At the r²SCAN+SOC level, the (010) surface of Pt4Pd3 (space group Immm) (3.9 Å film) (remark: doubtful: it includes the strain energy of another functional's geometry) shows a surface energy σ of 1.91 J m-2. At the rev-vdW-DF2 level, an atomically thin sheet of Hf2 Ta1 Te6 (space group C2/m, #12) (1 layer) shows a formation energy of -0.53 eV/atom. At the HISS level, a neutral Fe-on-Pt antisite in Fe4RhPt (space group F-43m) (24-atom cell) shows a largest on-site spin moment of 3.516 Bohr magnetons. At the DFT (r2SCAN) level, neutral iron on the palladium site (next to 4 Fe and 8 Pd) in Fe1 Pd7 (space group I4/mmm, #139) (32-atom cell, Fe-rich) shows an E$_f$ of -0.45 eV. At the hybrid DFT (HSE06) level, sulfur incorporated on the selenium sublattice in Li4 O5 Se1 (space group C2/c, #15) (1 in 4) shows a calculated largest E$_g$ near the Fermi energy of 4.627 eV and a calculated energy separation between the highest filled and lowest empty states of 4.627 eV. At the DFT (LDA) level, neutral interstitial tantalum in Hf2 Se7 Ta2 Te1 (space group Pm, #6) (24-atom cell, from the pure elements) (remark: doubtful: it includes the strain energy of another functional's geometry) shows an E$_f$ of -0.40 eV. At the PET-MAD-S 1.6 (machine-learned potential) level, Ag2 Na1 S6 Tl3 (space group C2/m, #12) shows a volume per atom of 21.3 Å³/atom. According to rev-vdW-DF2, neutral magnesium on the platinum site in Hf1 Mg1 Pt2 Sb2 (space group Fdd2, #43) (24-atom cell, from the pure elements) (remark: doubtful: it includes the strain energy of another functional's geometry) has an E$_f$ of 4.15 eV. According to WC, Au1 Sb1 Sn4 (space group C2/c, #15) has an average DOS within approximately ±0.4 eV of the Fermi level of 0.485 states/eV per atom. At the DFT (r2SCAN) level, a neutral xenon interstitial in O1 Sc2 Zr1 (space group Cmmm, #65) (36-atom cell) shows an average DOS within approximately ±0.4 eV of the Fermi level of 0.703 states/eV per atom. According to hybrid DFT (HSE06), Si substituting for Ga (site 1 of 3) in Ga3AlN3P (space group Pm) (1 in 12) (remark: doubtful: it includes the strain energy of another functional's geometry) has a ΔE$_{sub}$ of 0.79 eV. According to HSE06+D3(BJ), a neutral Sb-on-Te antisite (next to 2 Bi and 4 Sb) in BiSb5Se6Te3 (space group P1) (30-atom cell) has a calculated largest E$_g$ near the Fermi energy of 0.759 eV and a calculated energy separation between the highest filled and lowest empty states of 0.000 eV. At the hybrid DFT (HSE06) level, Au1 Co1 O2 (space group R$\bar{3}$m, #166) shows a calculated largest E$_g$ near the Fermi energy of 1.429 eV and a calculated energy separation between the highest filled and lowest empty states of 1.429 eV. At the hybrid DFT (HSE06) level, a neutral sulfur vacancy defect (site 4 of 6) in Cd2 Hg1 S3 (space group Cm, #8) (36-atom cell, from the pure elements) (remark: doubtful: it includes the strain energy of another functional's geometry) shows an E$_f$ of 1.97 eV. According to vdW-DF2, neutral gallium on the indium site in Al3 Ga4 In1 N8 (space group Pm, #6) (64-atom cell, from the pure elements) (remark: doubtful: it includes the strain energy of another functional's geometry) has an E$_f$ of -2.49 eV. At the DFT-PBEsol level, a neutral Cd vacancy (next to 2 S and 2 Se) in Cd4S3Se (space group P-4m2) (32-atom cell, from the pure elements) shows an E$_f$ of 3.65 eV. According to HISS, RuPt8 (space group I4/mmm) has an average DOS within approximately ±0.2 eV of the Fermi level of 0.975 states/eV per atom. At the PET-OMat-S (machine-learned potential) level, a neutral aluminum vacancy defect (14-fold site) in Al2 Co2 Cu2 Hf1 Ti1 (space group P$\bar{4}$m2, #115) (32-atom cell, from the pure elements) shows an E$_f$ of 3.15 eV. At the DFT (r2SCAN) level, Al1 S4 Sr1 V1 (space group P4/nbm, #125) shows a volume per atom of 24.1 Å³/atom. According to DFT-PBEsol, a neutral Fe vacancy in WFe4Zn (space group F-43m) (24-atom cell, from the pure elements) has an E$_f$ of 1.43 eV. At the hybrid DFT (HSE06) level, a neutral V-on-La antisite in MgLa2VO6 (space group R-3) (30-atom cell) (remark: doubtful) shows a calculated largest E$_g$ near the Fermi energy of 2.416 eV. According to rev-vdW-DF2, the In2 Pd2 Zn1(100) surface (space group P4/mbm, #127) (10.3 Å film) has an average DOS within approximately ±0.2 eV of the Fermi level of 0.442 states/eV per atom. At the hybrid DFT (HSE06) level, the Au5 Cu6 Ni1(010) surface (space group Cmmm, #65) (5.8 Å film) (remark: doubtful) shows a work function Φ of 4.68 eV. At the HSE12+SOC level, Ir1 K1 S2 (space group P$\bar{3}$m1, #164) shows a calculated direct band gap of 2.939 eV.